Within DD-r²SCAN, Co on Hf's site in monoclinic HfO2 (P21/c) (net spin 3 μB at charge +2 and 2 μB at charge +1, in a metastable form at charge +1) (remark: the same atoms are lower as another defect; the spin is unsure) is found to have a mass-weighted structural difference ΔQ = (Σ mi ΔR_i²)^½ between charge states +2 and +1 of 3.51 amu^½ Å and a largest atom displacement on changing charge state, +2/+1 of 0.16 angstrom.
Within r²SCAN-D4//ωB97X-D3(BJ), the gas-phase ion-pair formation e⁻ + Ir(MeCp) → Ir⁻ + MeCp⁺ + e⁻ (remark: not checked against measurements; a ground state's spin is unsure) is found to have a thermochemical threshold at 0 K of 9.25 eV.
Interstitial As in alpha-Al2O3 (R-3c) (in the lowest form on its migration path) was studied in r2SCAN meta-GGA (remark: not checked against measurements), where its relaxation volume for q = -1, EF at the VBM equals 27.4 Å^3 and its charge-state -1 relaxation volume, Fermi level pinned to the conduction band edge equals 19.5 Å^3.
SiH3OCH3(ads) → SiH2OCH3(ads) + H(ads) on Si-terminated TaSi2(10-12) was studied in optB88-vdW//rev-vdW-DF2 (remark: the same calculation in rev-vdW-DF2 missed its lab check), where its forward activation barrier from the adsorbed reactant equals 0.20 eV and its apparent activation energy relative to the gas-phase reactant equals -0.90 eV.